Compound	Space group	System	Functional	Remark	Substitutional energy [eV]
Zn2In2S5	#160	substitutional cadmium on the zinc site (Cd(Zn)) (site 1 of 2), 1 out of 8	optB88-vdW	doubtful: it includes the strain energy of another functional's geometry	0.46
ordered Mg0.25Hg0.25Zn0.5Se	#121	substitutional bismuth on the selenium site (Bi(Se)), 1 out of 16	DFT-r2SCAN	doubtful	2.75
TiVCrMn	P4mm	W substituting for Mn, 1 in 8	DFT-PBEsol	-	1.05
AlB2-type magnesium diboride	-	substitutional gallium on the boron site (Ga(B)), 1 out of 48	DFT-HSE06	doubtful: it includes the strain energy of another functional's geometry	2.28
ordered PbSn4Se2.5Te2.5	#1	substitutional arsenic on the tellurium site (As(Te)) (site 2 of 5), 1 out of 10	DFT-r2SCAN	-	0.37
Sr2AlNbO6	Fm-3m	Mn substituting for Nb, 1 in 4	DFT-PBEsol	-	5.53
Ba4Ru3O10	#64	substitutional indium on the ruthenium site (In(Ru)) (site 1 of 2), 1 out of 6	r2SCAN+rVV10	doubtful: it includes the strain energy of another functional's geometry	-0.70
Hf8CN4	#166	substitutional zirconium on the hafnium site (Zr(Hf)) (3-fold site), 1 out of 32	DFT-r2SCAN	-	-0.11
Pb3Cd5S6Te2	Cm	P substituting for S (site 2 of 6), 1 in 12	AM05	doubtful: it includes the strain energy of another functional's geometry	1.85
silver dimolybdate	#2	substitutional magnesium on the silver site (Mg(Ag)) (5-fold site), 1 out of 8	r2SCAN+rVV10	doubtful: it includes the strain energy of another functional's geometry	-4.05
Mg3Zn4O7	#44	substitutional calcium on the magnesium site (Ca(Mg)) (site 2 of 2), 1 out of 6	DFT-PBEsol	-	-0.18
YSc2InN4	#65	substitutional germanium on the indium site (Ge(In)), 1 out of 6	DFT (LDA)	doubtful: it includes the strain energy of another functional's geometry	0.37